Simulation summary

silver gallium diselenide (P-4m2)
functional: MACE-MPA-0 (machine-learned potential)
relative energy E_rel (reference: I-42d structure): 31.68 meV atom⁻¹

CuInTe2 (Pmn21)
functional: HSE06
remark: doubtful: it includes the strain energy of another functional's geometry
relative energy E_rel (reference: I-42d structure): 56.69 meV atom⁻¹

silver aluminum disulfide (R-3m)
functional: MS2
remark: doubtful: it includes the strain energy of another functional's geometry
relative energy E_rel (reference: I-42d structure): 22.95 meV atom⁻¹